When thermal atomic layer deposition of Ir by exposing Ir(111) to (η⁵-C₅H₅)Ir(C₂H₄)₂, HI and H<sub>2</sub> in that order (doses: 10 Pa for 2 s then 100 Pa for 10 s then 100 Pa for 10 s, with 5 s purges) is calculated with a mean-field microkinetic model on rev-vdW-DF2 (worse than guessing on published processes) (remark: this model missed its lab check; the model has no sink for the precursor's carbon, so any that stays limits growth; no growth of Ir, with solid C favoured; that may be false, as this functional puts deposition too far uphill), the net Ir deposition per ALD cycle at 200 °C is 0.051 atoms/nm² and the net Ir deposition per ALD cycle at 300 °C is 0.075 atoms/nm².